DFT results

crystal	case	theory	remark	ΔE_r for non-interacting reactants going to non-interacting products [eV]
amorphous Si3N4 with 4.3 NH2 and 4.3 NH per 100 Å² of surface	reaction N-H* + Hf(OiPr)4 → N-Hf(OiPr)3* + iPrOH (Hf(OiPr)4 = tetraisopropoxohafnium) at a full inhibitor layer of acetylacetone (enol) (bound by Hacac + NH2* → C5H7O2* + NH3; 3.4 per nm²), less one molecule per cell,, lateral cell area: 1.16 nm²	r2SCAN+rVV10	not checked against measurements; its edge-sharing tetrahedra may be unusually reactive; one patch of a glass that a learned potential made; the slab has a lower form	0.98